First-principles data

Within a collision-limit estimate on r2SCAN-D4//PBE0-D3(BJ), the gas-phase reaction Cu(iPrCp) → Cu + iPrCp (remark: not checked against measurements) is found to have a log10(k∞,max/s⁻¹) at 200 °C of -5.8, a log10(k∞,max/s⁻¹) at 300 °C of -1.9 and a log10(k∞,max/s⁻¹) at 400 °C of 0.9.
Within r²SCAN, an extra O atom in amorphous Ru72B28 (mean over cells) (remark: not checked against measurements; leaves out a cell with no converged saddle; a learned potential made the glass) is found to have a zero-point correction to the activation energy of permeation (from triplet O2 gas) of 0.02 eV and a zero-point correction to the activation energy of diffusion of -0.02 eV.
Hf(NEt2)4 adsorbed on W(110), with half a layer of O in threefold hollows (2×1) (adsorbed without dissociation, 0.59/nm²) was studied in r2SCAN+rVV10, where its deformation energy of the substrate equals 0.11 eV, its ΔE_def of the adsorbate equals 0.86 eV, its interaction energy between the distorted adsorbate and distorted surface equals -2.81 eV and its non-local van der Waals contribution to the adsorption energy equals -1.53 eV.
The reaction O-H* + Hf(NMe2)4 → O-Hf(NMe2)3* + HNMe2 (Hf(NMe2)4 = tetrakis(dimethylamido)hafnium) on OH-terminated monoclinic HfO2(-111) (2.3 terminal and 2.3 bridging OH nm⁻²) (slab cell with a surface area of 1.31 nm²) was studied in r2SCAN+rVV10, where its d_Hf-O (new bond, product state) equals 2.14 Å.
Within ωB97M-V//ωB97X-D3(BJ), C2F⁺ → C⁺ + CF in the gas phase (parent molecule: fluoroethynyl radical) (remark: not checked against measurements) is found to have an E_diss at 0 K of 5.54 eV.
Within PBE0-D3(BJ)//ωB97X-D3(BJ), the gas-phase dissociative ionization e⁻ + Ta(NtBu)(OH) → Ta(NtBu)⁺ + OH + 2 e⁻ (remark: not checked against measurements; a ground state's spin is unsure) is found to have a 0 K thermochemical threshold energy of 11.85 eV.
The point defect Mg_Si in 4H-carborundum [P63mc, #186] (4H polytype, charge -1, spin 1/2, on the quasi-cubic site of Si, about Cs symmetry, nucleus: Mg with 4 C at 2.06 to 2.18 Å, part of the defect, 2.18 Å from the atom with the most spin) was studied in r2SCAN on HSE06 geometries, where its e²qQ/h for ²⁵Mg equals 14.4 MHz and its Voronoi spin population of the atom equals 0.047 electrons.
an isolated pair of neutral Si atoms (lowest electronic state found, spin-unrestricted) was studied in scalar-relativistic r2SCAN (remark: spin-contaminated, so the true ground state's may differ), where its net number of unpaired spins at a separation of 0.125 Å equals 0.00, its net number of unpaired spins at a separation of 0.3 Å equals 2, its net number of unpaired spins at a separation of 0.35 Å equals 2 and its net number of unpaired spins at a separation of 0.5 Å equals 0.00.